Computed values

(101) surface of α-cristobalite SiO2 with 4.9 Si–H bonds per nm², MoCl5 adsorbed, 1.63 nm² periodic slab, gas held at 10 Pa
functional: transition-state theory on r2SCAN+rVV10
remark: not checked against measurements
log10 of the equilibrium fractional coverage by the intact molecule, ignoring reactions (250 °C): -9.3

bare Mo(110), MoO2Cl2 adsorbed on a full inhibitor layer of 1-hexyne (bound by BuCCH → C6H9* + ½ H2; 5.9 per nm²), less one molecule per cell,, 1.54 nm² cell, gas at 10 Pa
functional: transition-state theory on optB88-vdW//r2SCAN+rVV10
remark: not checked against measurements; it binds more strongly between the inhibitors; with estimated vibrations
log10 of the equilibrium fractional coverage by the intact molecule, ignoring reactions (400 °C): -7.9

bare Cu(111), tetrakis(tert-butoxo)hafnium adsorbed on a full inhibitor layer of acetylacetone (enol) (bound by Hacac → C5H7O2* + ½ H2; 2.7 per nm²), 1.48 nm² cell, gas at 10 Pa
functional: transition-state theory on rev-vdW-DF2//r2SCAN+rVV10
remark: not checked against measurements; the inhibitors move aside, over an unknown barrier; with estimated vibrations
log10 of the equilibrium fractional coverage by the intact molecule, ignoring reactions (250 °C): -12.9

bare (110) face of tungsten, bis(ethylcyclopentadienyl)ruthenium adsorbed on a full inhibitor layer of butylphosphonic acid (bound by BuPO3H2 → PC4H10O3* + ½ H2; 5.4 per nm²), less one molecule per cell,, 1.48 nm² periodic slab, gas held at 10 Pa
functional: transition-state theory on rev-vdW-DF2//r2SCAN+rVV10
remark: not checked against measurements; the reference layer relaxed to a lower form; with estimated vibrations
log10 of the equilibrium fractional coverage by the intact molecule, ignoring reactions (250 °C): -10.4